First-principles data

r2SCAN+rVV10 predicts that a gain peak (mostly the C-O stretch of O bonded to C and Ru) in the infrared difference spectrum (after less before, reacting groups only, field normal to the surface, 20 cm-1 line width) of the step CoCp(CO)2 → Co(C5H5)(CO)* + CO* on Ru(0001) with no preadsorbed species (cell area 1.0 nm²) (remark: such values missed their lab check in r2SCAN+rVV10; the product may have lower forms) has a harmonic normal-mode frequency of 1483 cm-1. PBEsol on HSE06 geometries predicts that F incorporated on the O sublattice neighboring a H interstitial defect in zircon-type ZrSiO4 (charge +1, spin 1/2, about C1 symmetry, nucleus: O with 1 Si at 1.61 Å and 2 Zr at 2.21 to 2.23 Å, 2.21 Å from the atom with the most spin) (remark: this charge is never the stable one) has an isotropic ¹⁷O hyperfine constant A_iso of 3.75 MHz, a uniaxial hyperfine constant b of the oxygen-17 nucleus (A∥ = a + 2b) of -0.77 MHz and a Voronoi atomic spin population ρ of 0.025 electrons. harmonic transition-state theory on r2SCAN+rVV10//rev-vdW-DF2 predicts that the surface step RhCl(CO)2* → Rh(CO)2* + Cl* on the Si-terminated (011) facet of MnP-structured RhSi (axis convention b < a < c) at 12.6 Si/nm² precoverage (surface cell area 1.58 nm²) (remark: the same calculation in rev-vdW-DF2 missed its lab check on clean surfaces' barriers; the saddle has no imaginary mode on a rigid slab; the search may have missed a lower arrangement of the layer; the saddle is mainly another motion than the bond's breaking; may be too fast, as any rise to the separated fragments isn't counted) has a log10 γ at 300 °C, γ = reaction probability per gas-surface collision of 0.0. transition-state theory on rev-vdW-DF2//r2SCAN+rVV10 predicts that the etch step (*Ge)Si(OH)3 + HF(g) + H2O(g) → *GeH + H2O(g) + SiF(OH)3(g) (HF breaking the last Si-Ge back bond, with H2O as the proton's relay) on H/Ge(111) at a coverage of one H on every top-layer Ge atom (1.25 nm² surface cell) (remark: r2SCAN+rVV10 missed its lab check on barriers) has a log10 of the forward rate constant (s⁻¹) at 25 °C, starting from the adsorbed reactant of -6.1, a log10 of the forward rate constant (s⁻¹) at 250 °C, starting from the adsorbed reactant of 1.1 and a log10 of the forward rate constant (s⁻¹) at 600 °C, starting from the adsorbed reactant of 4.9. transition-state theory on RPBE//r2SCAN+rVV10 predicts that the reaction CH3(g) + H* → CH4(g) (abstraction by a radical) at a surface N adatom on InN(0001)-2×2, N adatom structure, H-covered (1.30 nm² surface cell) (remark: r2SCAN+rVV10 missed its lab check on barriers; a higher saddle may lie on the way; an electron probably moves on adsorption; the barrier may be largely the molecule's release from another site; the surface has already gained unpaired spins) has a base-10 logarithm of the rate constant (s⁻¹) at 400 °C, with the adsorbed state as the initial state of 8.4, a base-10 logarithm of the rate constant (s⁻¹) at 550 °C, with the adsorbed state as the initial state of 9.3 and a base-10 logarithm of the rate constant (s⁻¹) at 700 °C, with the adsorbed state as the initial state of 10.0. HSE06 predicts that Sb on La's site in hexagonal La2O3 (P-3m1) (charge -1, spin 1/2, about Cs symmetry, nucleus: La with 7 O at 2.33 to 2.79 Å, 3.93 Å from the atom with the most spin) (remark: this charge is never the stable one) has a Voronoi atomic spin population ρ of 0.004 electrons, a p-projected spin magnetization within the atom's PAW sphere of 0.001 electrons, a N_d↑ − N_d↓ in the atom's PAW sphere of 0.003 electrons and an atomic f spin population ρ_f (PAW sphere) of 0.001 electrons. r2SCAN predicts that Y incorporated on the Al sublattice neighboring Zr incorporated on the Al sublattice in AlN (energetically preferred configuration in each charge state) (remark: not checked against measurements) has a V_rel (q = 0) of 22.1 Å³, a slope of the defect formation energy versus biaxial strain in the (001) plane (tensile positive) for charge state 0 of -592 meV/%, a strain derivative of the defect formation energy for uniaxial stress along [100] (tensile strain positive), charge state 0, minimum over defect orientations of -230 meV/% and a strain derivative of the defect formation energy for uniaxial stress along [100] (tensile strain positive), charge state 0, maximum over defect orientations of -202 meV/%. r2SCAN predicts that In incorporated on the Al sublattice in Ti2AlC (No. 194) has a partial charge on indium from Bader analysis of -1.07 e, an In magnetic moment of 0 Bohr magnetons, an Ω_rel of 4.7 Å³, a shortest indium-titanium distance of 2.91 Å and a shortest indium-aluminum distance of 3.11 Å. rev-vdW-DF2 gives a supported Zn_4 cluster on a single layer of WS2 (minimum-energy configuration found, non-reacted with the surface) (remark: the same calculation in r2SCAN+rVV10 missed its lab check) an energy gain per atom on clustering of isolated adatoms (positive if clustering is favorable) of 0.15 eV, a dissociation energy for loss of one atom as an isolated adatom of 0.24 eV, a formation energy per atom with respect to bulk metal of 0.81 eV, an average energy per atom needed to remove all atoms of the cluster from the surface to vacuum as free atoms of 0.30 eV and an energy to split into supported clusters of 2 and 2 atoms of 0.43 eV. r2SCAN+rVV10 predicts that Nb on Sb's site in rhombohedral Sb2Te3 (R-3m) has a niobium Bader net charge at a total defect charge of +2 of 1.39 e, a niobium Bader net charge at a total defect charge of +1 of 1.30 e and a niobium Bader net charge at a total defect charge of 0 of 1.19 e. r2SCAN+rVV10//rev-vdW-DF2 gives cyclo[CH(O)CH2CH2CHCHCH2CH2CH]* → cyclo[CCH(O)CH2CH2CHCHCH2CH2]* + H* on Ir(100) (remark: the same calculation in rev-vdW-DF2 missed its lab check; no saddle was found on the path) an energy barrier of the proposed pathway from the adsorbed reactant of 0.00 eV. r2SCAN ΔSCF on r2SCAN+rVV10 geometries predicts that a Cl atom (bonded to W) of intact adsorbed WCl6 on hydroxylated monoclinic HfO2(-111) surface (2.3 terminal OH/nm², 2.3 bridging OH/nm²) (adsorbed at a surface density of 0.76 × 10¹⁴ per cm²) (remark: its lab check passed, but had no case like this; at best metastable, as a reacted form is lower; a bond of the surface opens; less sure, as electrons probably drifted into a level that the hole pulls down) has a Cl 2p3/2 binding energy (referenced to the vacuum level of the adsorbate-free surface, calibrated to one measured line) of 203.62 eV. PBE0-D3(BJ)/SMD//B3LYP-D4 gives Ti–N bond scission by NH3(aq) in the Ti(OH)3-NHTi(OH)3 cluster model of an oxidized Ti nitride surface (1 M etchant, 3 more waters treated explicitly, bond from the metal to the incoming group forms first) (remark: this method missed its lab check; the change with temperature is unreliable; the metal has fewer neighbors than in many solids, so may react far more easily than its film; the metal may hold too few waters; ωB97M-V's barriers on metals are below measured ones; forms with a further bridge, which can be much lower, were left out) a log10 k (Eyring, per bond, k in s⁻¹, 80 °C, 1 M etchant) of 7.8. r2SCAN on HSE06 geometries predicts that Si on Al's site next to Zr on Al's site in α-Al2O3 (R-3c) (charge +1, spin 1/2, about C1 symmetry, nucleus: O with 4 Al at 1.89 to 1.99 Å, 3.05 Å from the atom with the most spin) (remark: this charge is never the stable one; in a test radical the isotropic part was over 25% off the all-electron value) has an isotropic ¹⁷O hyperfine constant A_iso of -11.8 MHz and a uniaxial hyperfine constant b of the oxygen-17 nucleus (A∥ = a + 2b) of -1.33 MHz. HSE06 ΔSCF on r2SCAN+rVV10 geometries gives a Si atom (bonded to 2 H and 2 I) of intact adsorbed SiH2I2 on buckled-dimer Si0.5Ge0.5(100)p(2×2) surface without adsorbates (adsorbed at a surface density of 0.82 × 10¹⁴ per cm²) (remark: its lab check passed, but had no case like this; one random arrangement of the alloy; at best metastable, as a reacted form is lower; less sure, as electrons probably drifted into a level that the hole pulls down) a Si 2p3/2 binding energy (referenced to the vacuum level of the adsorbate-free surface, calibrated to one measured line) of 106.94 eV and a binding energy offset of the silicon 2p3/2 photoemission peak from the substrate's own peak of 2.71 eV. PBEsol on r2SCAN+rVV10 geometries gives a substrate-free Hf0.5Zr0.5O2 film 6 cation layers thick, cut parallel to the (101) plane of the tetragonal P42/nmc crystal (indexed on a 3.6 × 3.6 × 5.2 Å cell, Hf and Zr in alternate planes, bare, doped with 1 Si for Hf per 45 Å² cell, dopants in the outermost cation layer) (remark: the same calculation in r2SCAN+rVV10 missed its lab check; the doped film is only metastable) an E_seg (vs. middle of the slab, negative = favorable) of -0.201 eV per Si. r2SCAN+rVV10 gives a Bi cluster with 4 atoms on θ-TaN(0001), the next N sites being fully occupied by NH (no reaction with the surface) (remark: this method missed its lab check; the program warned about an electronic state; the slab's magnetism may be an artefact; an idealized termination) an energy difference between heaped or upright and flat-lying structures (former minus latter) of -1.35 eV. PBEsol on rescaled r2SCAN geometries gives cleavage fracture on (10-11) planes in Bi (No. 166) (A7 phase, cleavage across the 2.01 Å interlayer gap) (remark: not checked against measurements; may depend on the slab's thickness) a relaxed work of separation W_sep in the 1×1 surface cell (both surfaces combined) of 0.868 J/m^2. r2SCAN on r2SCAN+rVV10 geometries gives an N atom (in C2H10N3Si; bonded to 2 H and N) of the adsorbed product of the step N-SiH(NMe2)2* + N2H4 → N-SiH(NMe2)(NHNH2)* + HNMe2 (earlier: SiH(NMe2)3 binds at N-H and loses NMe2 as HNMe2) on β-Si3N4(0001) slab terminated by 6.0 NH2 and 6.0 NH per square nanometer of surface (adsorbed at a surface density of 0.67 × 10¹⁴ per cm²) (remark: the product may have lower forms) a ground-state partial charge on N from Bader analysis of -0.82 e, a N Bader charge (core-hole state, incl. hole charge) of -0.96 e and an adsorbate's uptake of Bader electrons in response to core ionisation (overstates the charge transfer) of 0.11. PBEsol ΔSCF on r2SCAN+rVV10 geometries gives a C atom (bonded to N and 2 C; one of 2 alike) of intact adsorbed benzotriazole on clean Si(100)-p(2×2) with buckled dimers (adsorbed at a surface density of 0.85 × 10¹⁴ per cm²) (remark: not checked against measurements; less sure, as electrons probably drifted into a level that the hole pulls down) a core-level C 1s binding-energy shift (relative to C bonded to N and 2 C in gaseous benzotriazole, a mean over 2 such atoms) of -0.55 eV. DD-RSH-CAM predicts that Bi incorporated on the Ce sublattice in ceria (CeO2) (remark: a charge may not be stable; this method missed its lab check on levels) has an E_ZPL (electron capture, initial charge 0) of 3.42 eV, a Franck–Condon shift for electron capture at charge 0 of 1.07 eV, a mean phonon energy ħω for electron capture at q = 0 of 54 meV, a lower bound on the electron–phonon coupling strength (Huang–Rhys S) for electron capture at defect charge 0 of 20.1, a classical energy barrier to non-radiative electron capture by the defect in charge state 0 of 1.28 eV and an emission peak energy for radiative electron capture in charge state 0 of 2.35 eV. G0W0@ωB97X-D3(BJ)//ωB97X-D3(BJ) gives gaseous HfF2(NMe2)2 (name: bis(dimethylamido)difluorohafnium) (remark: not checked against measurements) a binding energy of occupied level 1, counted from the highest, with levels of like energy grouped of 8.7 eV, a binding energy of occupied level 2, counted from the highest, with levels of like energy grouped of 9.0 eV, a binding energy of occupied level 3, counted from the highest, with levels of like energy grouped of 11.7 eV, a binding energy of occupied level 4, counted from the highest, with levels of like energy grouped of 13.3 eV, a binding energy of occupied level 5, counted from the highest, with levels of like energy grouped of 13.5 eV and a binding energy of occupied level 6, counted from the highest, with levels of like energy grouped of 14.1 eV. rev-vdW-DF2 gives the reaction cyclo[CCHCHCHCHCH]* → CHCHCHCHCCH* on W(110) (remark: not checked against measurements) a surface reaction energy ΔE, each adsorbate in its own cell of -1.36 eV. r2SCAN gives Sb incorporated on the Al sublattice in ScAl (No. 221) (chemical-potential range limited by precipitation of the pure elements or by vacancies forming spontaneously, without other compounds as competing phases) (remark: not checked against measurements) a Sb impurity formation energy in the Sc-rich limit, referenced to bulk Sb of -0.68 eV and a Sb impurity formation energy in the Al-rich limit, referenced to bulk Sb of 0.30 eV.